At the MGGAC level, C<sub>5</sub>H<sub>8</sub>N<sub>4</sub>O<sub>4</sub> (Cc) shows an electron band mass of 4.16 m_0.
At the HSEsol level, CSe<sub>2</sub> (carbon diselenide) (P4<sub>2</sub>/mnm) (strained +2.25% in shear between [110] and [001]) shows an electron band mass of 1.20 m_0.
According to r²SCAN, scheelite-type gadolinium(III) arsenate has an electron band mass of 1.35 m_0.
According to LDA, CaPb<sub>2</sub>O<sub>5</sub> (P-1) has an electron band mass of 0.31 m_0.
At the HSE06 level, NaAg<sub>3</sub>HfTe<sub>4</sub> (P-43m) (uniaxial strain ∥ [001]: +0.8%) shows an electron band mass of 0.95 m_0.
At the PBEsol level, ScAg<sub>2</sub>GaS<sub>4</sub> (C2) (atomic ordering with C2 symmetry) shows an electron band mass of 0.32 m_0.
According to AK13, C9H5N (P-1) (remark: doubtful) has an electron band mass of 4.57 m_0.
According to LDA, CTe<sub>2</sub> (carbon ditelluride) (P4<sub>2</sub>/mnm) (remark: doubtful) has an electron band mass of 0.75 m_0.